Calculated properties

formula & space group & case & method & result \\
\hline
NaGaP$_{2}$S$_{7}$ & C2 & - & PBE & electron band mass 1.44 m_0 \\
Co4TiAl3 & Im-3m & - & r2SCAN & net magnetic moment μ 0.1 μB/atom \\
Cs$_{2}$KInI$_{6}$ & Fm$\bar{3}$m & +1.2% biaxial strain parallel to (001) & r2SCAN & ΔE vs. the undeformed cell 1.168 meV/atom; mean in-plane normal stress in the tension-positive convention 0.335 GPa \\
GaAl5P2Sb4 & Cm & - & PET-OMat-S (machine-learned potential) & Voigt–Reuss–Hill shear modulus 31.91 GPa; Hill-averaged Young's modulus 80.40 GPa \\
Ti$_{4}$S$_{4}$Te$_{3}$Se & - & sheet & LDA & vacuum work function 5.0 eV \\
m-ZrO$_{2}$ & - & +3% (001) biaxial strain, out-of-plane dimension fixed & LDA & harmonic mean of the directional hole effective masses 2.154 m_0 \\
NaCu$_{7}$O$_{4}$ & C2/m & - & HSE06 & theoretical direct band gap 2.375 eV \\
Sr$_{3}$HfSn$_{2}$O$_{9}$ & P4/mmm & - & CHGNet 0.3.0 (machine-learned potential) & B$_{0}$ 158 GPa \\